Computed values

## orthorhombic Cu4TeSe3 [Pmn2_1]
DFT (r2SCAN) results
Cu 3d electron count per atom (filled states): 9.6
Cu 3d-band center vs. EF (occupied states): -2.64 eV
Te 5s electron count per atom (filled states): 1.8
Te 5s-band center vs. EF (occupied states): -11.36 eV
Te 5p electron count per atom (filled states): 4.4
Te 5p-band center vs. EF (occupied states): -2.79 eV